Simulation summary

Task: estimate the PBE+D4 result for AgBiCl4 in C2/m.
Answer: volume 27.5 Å³/atom